DFT results

The reaction [C6H6N]* + Ru(tmm)(CO)3 → [C6H6N]Ru(tmm)(CO)2* + CO (Ru(tmm)(CO)3 = tricarbonyl(trimethylenemethane)ruthenium) at a full inhibitor layer of aniline (bound by aniline → C6H6N* + H*; 2.7 per nm²) on bare amorphous Al2O3 (1.11 nm² cell) was studied in r2SCAN+rVV10 (remark: an unconfirmed saddle; one patch of a glass that a learned potential made), where its d_TS(Ru–N), reacting atoms equals 2.89 Å and its d_TS(Ru–C), reacting atoms equals 2.78 Å.
Within r2SCAN+rVV10, the reaction [C5H8N]* + Ru(tmm)(CO)3 → [C5H8N]Ru(tmm)(CO)2* + CO (Ru(tmm)(CO)3 = tricarbonyl(trimethylenemethane)ruthenium) at a full inhibitor layer of pentanenitrile (bound by BuCN → C5H8N* + ½ H2; 2.8 per nm²) on bare TiN(100) (1.78 nm² cell) is found to have a d_TS(Ru–N), reacting atoms of 2.95 Å and a d_TS(Ru–C), reacting atoms of 2.79 Å.
The reaction [C7H18NO2Si]* + Ru(tmm)(CO)3 → [C7H18NO2Si]Ru(tmm)(CO)2* + CO (Ru(tmm)(CO)3 = tricarbonyl(trimethylenemethane)ruthenium) at a full inhibitor layer of (3-aminopropyl)triethoxysilane (bound by APTES + H* → SiC7H18NO2* + C2H6O; 0.7 per nm²) on methylated amorphous SiO2 with 2.8 × 10¹⁴ Si-CH3/cm² and 1.4 × 10¹⁴ OH/cm² (SiOCH model) (1.45 nm² of surface per supercell) was studied in r2SCAN+rVV10 (remark: an unconfirmed saddle; one patch of a glass that a learned potential made; the slab may have a lower form), where its d_TS(Ru–N), reacting atoms equals 2.80 Å and its d_TS(Ru–C), reacting atoms equals 2.49 Å.
Within r2SCAN+rVV10, the reaction [C6H5FN]* + Ru(tmm)(CO)3 → [C6H5FN]Ru(tmm)(CO)2* + CO (Ru(tmm)(CO)3 = tricarbonyl(trimethylenemethane)ruthenium) at a full inhibitor layer of FC6H4NH2 (bound by FC6H4NH2 → C6H5NF* + ½ H2; 2.5 per nm²) on clean (0001) surface of ruthenium (1.57 nm² of surface per supercell) (remark: an unconfirmed saddle) is found to have a d_TS(Ru–N), reacting atoms of 2.85 Å and a d_TS(Ru–C), reacting atoms of 2.67 Å.